At the r2SCAN level, Hg3SnF6 in Pa-3 shows a net moment of 0.0 μB per atom. At the r2SCAN with spin-orbit coupling level, BaAuSi in P-6m2, No. 187 shows a mean spin splitting at the Fermi level in r2SCAN of 121 meV.